NaGeN (Pnma, #62) / optB86b-vdW / formation energy -0.21 eV per atom